Computed values

- Mg4B4O (space group No. 164): r2SCAN meta-GGA bulk modulus B 121 GPa
- ZrTi3Ta16N24 (space group No. 149): r2SCAN meta-GGA ρ 11.96 g/cm³, E_hull (compound itself excluded from the hull) 2 meV per atom, cohesive energy 7.42 eV atom⁻¹, density of states at the Fermi level 0.06 per eV per atom
- Hf5OsGe3 (space group P63/mcm): DFT (PBEsol) shear modulus μ 60 GPa, elastic modulus 158 GPa
- Mn3Be2Ge3 (space group No. 63): r2SCAN meta-GGA mean atomic volume 13 Å³ per atom
- Pb3MgSe2S2 (space group No. 139): r2SCAN+rVV10 mean atomic volume 26 Å³ per atom
- Bi2GaAsTe6 (space group R-3), (0001) surface: r2SCAN+rVV10 surface energy σ 0.1 J/m2
- La2Hf2O5S2 (space group No. 139): HSE06 hybrid DFT calculated smallest valence-to-conduction band separation at the same k-point 3.28 eV, calculated electronic band gap E_g with SOC included 3.21 eV
- In3O2 (space group No. 166): r2SCAN meta-GGA shear modulus μ 24.6 GPa, elastic modulus 65.1 GPa
- BaGaON (space group Pbca): HSE06 hybrid DFT calculated energy band gap 3.5 eV
- CaEuCdSb2 (space group Cmc21): r2SCAN+rVV10 bulk modulus B 36 GPa
- NaGeNbO5 (space group P21/c): r2SCAN+rVV10 shear modulus μ 45 GPa, elastic modulus 115 GPa
- delafossite YCuO2 (space group R-3m), temperature: 300: r2SCAN meta-GGA lattice contribution to the thermal conductivity at room temperature, maximized over direction (Boltzmann equation, r2SCAN functional) 23.53 W/(m K), κ_L (avg., isotopically pure, 300 K, r2SCAN-BTE) 20.52 W/(m K), four-phonon contribution to the total scattering rate of heat-carrying phonons at room temperature (BTE, r2SCAN) 16.2 %, phonon mean free path at 50% cumulative lattice thermal conductivity at room temperature (BTE, r2SCAN) 132.9 nm, a-axis lattice thermal conductivity at room temperature (r2SCAN, phonon BTE) 18.54 W/(m K), component of the lattice thermal conductivity tensor along b at room temperature (DFT-r2SCAN, BTE) 18.54 W/(m K)
- Pt2ZnGa2Ge (space group Pnma): revTPSS mean atomic volume 17 Å³ per atom
- Sc2HfAu3 (space group No. 11), non-spin-polarized: r2SCAN meta-GGA E_form -0.8 eV atom⁻¹
- In3GaBi4 (space group No. 215): r2SCAN, for the best-conducting or the mean polarisation (remark: above a zero of ε1 at 0.84 eV that is too damped to count) lowest plasmon excitation energy (polarization-averaged or polarized along the best-conducting direction) 12.15 eV
- In4TeSe2 (space group Pnnm), temperature: 600, bands: hse06, carriers: electrons, doping: 19: r2SCAN's bands fitted to HSE06's (with spin-orbit coupling) SOC-included HSE06 gap of the input bands 0.52 eV
- inverse trirutile Cr2WO6, double counting: following, bands: r2scan, kelvin: 600, wavelength: 633: r2SCAN+DMFT at 600 K with no U on the anions DMFT reflectance at 633 nm 25 %, optical absorption coefficient α at λ = 633 nm (DMFT) 5.4 per μm, DMFT absorption onset (α = 5 μm⁻¹) in the insulating state 1.9 eV, DMFT-calculated solar absorptivity of the insulator at a film thickness of 200 nm 45 %
- HgGe3Si4As2 (space group C2): r2SCAN+rVV10 mean atomic volume 22 Å³ per atom
- TlInF6 (space group No. 148): r2SCAN meta-GGA mean atomic volume 15 Å³ per atom
- LiSrO (space group No. 129): r2SCAN meta-GGA ρλ 35.3 10⁻¹⁶ Ω m², resistivity × electron MFP, best axis 23.9 10⁻¹⁶ Ω m², worst-axis ρλ product 638.3 10⁻¹⁶ Ω m², spin polarization of the current (negative for minority spin) 0.00 %
- CaZr2N3 (space group No. 164), wavelength: 633, thickness: 10: PBEsol, for the best-conducting or the mean polarisation lowest plasmon excitation energy (polarization-averaged or polarized along the best-conducting direction) 1.69 eV, photon energy at which the interband ε_2 reaches 1 for the best-conducting or the mean polarization 0.54 eV
- YMg3Hf12C4N12 (space group No. 229): r2SCAN, for the best-conducting or the mean polarisation lowest plasmon excitation energy (polarization-averaged or polarized along the best-conducting direction) 2.02 eV
- CaB2C2 (space group No. 140): r2SCAN meta-GGA E_form -0.4 eV atom⁻¹
- M-fergusonite SmTaO4: HSE06 hybrid DFT (remark: 4f levels left out) calculated smallest valence-to-conduction band separation at the same k-point 5.89 eV, calculated electronic band gap E_g with SOC included 5.68 eV [experimental value: optical gap 3.68 eV (diffuse reflectance)]
- MgHf6N8 (space group No. 225): r2SCAN meta-GGA mean atomic volume 12 Å³ per atom
- (OF2)(SF6) (space group Cc): r2SCAN+rVV10 ρ 2.56 g/cm³, E_hull (compound itself excluded from the hull) 32 meV per atom, cohesive energy 2.68 eV atom⁻¹
- Mg2HgTe3 (space group No. 144), temperature: 300: derived from AMSET without the carriers' screening of phonons (r2SCAN's bands fitted to HSE06's, with spin-orbit coupling), and from the phonons' Boltzmann equation (r2SCAN) p-type zT_max at 900 K with κ_lat extrapolated from 300 K 1.38
- Cu3HfO4 (space group C2/m), gap: HSE06, wavelength: 193, period: 100, width: 30, height: 150: r2SCAN with the gap of HSE06, with independent particles n (film, λ = 193 nm) 1.86, k_film(193 nm) 1.21
- Cs2RbFeF6 (space group Fm-3m), (210) surface: r2SCAN+U surface energy σ 0.4 J/m2
- CuTaVO6 (space group No. 14), temperature: 300: Boltzmann equation in r2SCAN (remark: without scattering by spins) r²SCAN-calculated mean κ_ph at room temperature 4.35 W/(m K), κ_lat along the lowest-conductivity axis (T = 300 K, BTE, r²SCAN) 2.96 W/(m K), lattice thermal conductivity anisotropy ratio κ_max/κ_min at room temperature (BTE, r2SCAN) 2.17
- Sn2TeS (space group No. 31): HSE06 hybrid DFT E_form -0.3 eV atom⁻¹
- In3AsP2 (space group No. 44): r2SCAN meta-GGA shear modulus μ 32 GPa, elastic modulus 83 GPa